Calculated properties

r2SCAN meta-GGA predicts that the (201) facet of BaRh<sub>3</sub>Sb<sub>2</sub> (barium rhodium antimonide) in No. 12 has a vacuum work function of 2.34 eV. r2SCAN meta-GGA gives C15 HoRh<sub>2</sub>(331) a vacuum work function of 3.55 eV. r2SCAN+rVV10 predicts that A15 V<sub>3</sub>Ir(221) has a vacuum work function of 4.20 eV. r2SCAN meta-GGA predicts that intermetallic Hf<sub>2</sub>InGa<sub>2</sub>(310) in No. 127 has a vacuum work function of 4.05 eV. r2SCAN meta-GGA gives intermetallic Y<sub>3</sub>CoRh(001) in No. 11 a vacuum work function of 2.97 eV. r2SCAN meta-GGA gives the (11-3) facet of Hf<sub>2</sub>Ti<sub>3</sub>Si<sub>4</sub> (hafnium titanium silicide) in No. 14 a vacuum work function of 3.89 eV. r2SCAN meta-GGA predicts that intermetallic Nb<sub>3</sub>Cu<sub>2</sub>(001) in No. 139 has a vacuum work function of 4.63 eV. r2SCAN meta-GGA gives intermetallic Er<sub>2</sub>Al(010) in No. 62 a vacuum work function of 3.65 eV. r2SCAN meta-GGA predicts that the (010) surface of Y3Ni in Pnma has a vacuum work function of 2.91 eV. r2SCAN meta-GGA gives the (131) surface of La6As5Se in C2/m a vacuum work function of 3.07 eV. r2SCAN+rVV10 predicts that TaSiAs(001) in No. 129 has a vacuum work function of 5.26 eV. r2SCAN meta-GGA predicts that the (100) surface of Zr5Bi in Cmmm has a vacuum work function of 3.71 eV. r2SCAN+rVV10 predicts that the (011) facet of rhodium monoarsenide (RhAs) in No. 62 has a vacuum work function of 4.94 eV. r2SCAN meta-GGA predicts that intermetallic Nb<sub>3</sub>In(211) in No. 223 has a vacuum work function of 4.01 eV. r2SCAN meta-GGA gives intermetallic Ru<sub>2</sub>MoAl(331) in No. 225 a vacuum work function of 4.58 eV. r2SCAN+rVV10 gives B8 aluminum arsenide(10-11) a vacuum work function of 5.04 eV. r2SCAN+rVV10 gives the (103) surface of tetragonal WSi2 in I4/mmm a vacuum work function of 4.61 eV. Experimentally, WSi2 (I4/mmm) has a work function of 4.7 eV (approximate mid-value of reported values). r2SCAN meta-GGA gives intermetallic V<sub>2</sub>Ru<sub>3</sub>Be(110) in No. 123 a vacuum work function of 4.85 eV. r2SCAN meta-GGA predicts that the (110) surface of Pr3CdN in Pm-3m has a vacuum work function of 2.38 eV. r2SCAN meta-GGA gives Sc<sub>5</sub>GeTe<sub>4</sub>(110) in No. 87 a vacuum work function of 3.29 eV. r2SCAN meta-GGA gives the (103) surface of Ru2Pt3 in I4/mmm a vacuum work function of 5.06 eV. r2SCAN meta-GGA predicts that intermetallic Pt<sub>9</sub>Ag<sub>17</sub>Hg(11-20) in No. 160 has a vacuum work function of 4.51 eV. r2SCAN meta-GGA predicts that intermetallic Fe<sub>4</sub>Ni<sub>5</sub>Zn(001) in No. 47 has a vacuum work function of 4.53 eV. r2SCAN meta-GGA predicts that the (116) facet of HfNi<sub>2</sub>Si<sub>3</sub> (hafnium nickel silicide) in No. 139 (spin polarisation off) has a vacuum work function of 4.61 eV. r2SCAN meta-GGA gives the (001) facet of Ba<sub>7</sub>Ir<sub>6</sub>O<sub>19</sub> (barium iridium oxide) in No. 12 a vacuum work function of 2.60 eV. r2SCAN meta-GGA predicts that V<sub>5</sub>P<sub>3</sub>N(10-12) in No. 193 has a vacuum work function of 4.14 eV. r2SCAN meta-GGA predicts that the (211) surface of Nb4Fe4Si7 in I4/mmm has a vacuum work function of 4.25 eV. r2SCAN+rVV10 predicts that Cu3Au-type Pt<sub>3</sub>Sn(111) has a vacuum work function of 5.26 eV. r2SCAN meta-GGA gives ScGeSi(010) in No. 63 a vacuum work function of 4.59 eV. r2SCAN meta-GGA gives NaTl-type LiCd(100) a vacuum work function of 3.36 eV. r2SCAN meta-GGA gives intermetallic ZrTa<sub>2</sub>Al<sub>4</sub>(321) in No. 139 a vacuum work function of 4.11 eV. r2SCAN meta-GGA gives the (110) surface of CeMg2Rh in Cmcm a vacuum work function of 2.72 eV.